Calculated properties

When YCo₂Ga₂B (P4/mmm) is calculated with r2SCAN, the unscreened plasma energy of free electrons is 3.73 eV, the least unscreened plasma energy over polarisations is 3.02 eV, the lowest plasmon is 15.63 eV, the sunlight absorbed by an opaque piece is 50 %, the daylight through a 10 nm film is 37 % and the width of hyperbolic range is 0.00 eV. We ran r2SCAN on RhPdZnAl (P4mm) and found that its unscreened plasma energy of free electrons is 5.54 eV, its least unscreened plasma energy over polarisations is 4.75 eV, its lowest plasmon is 18.67 eV, its plasmonic quality −ε1/ε2 at 633 nm is 0.21, its sunlight absorbed by an opaque piece is 41 % and its daylight through a 10 nm film is 33 %.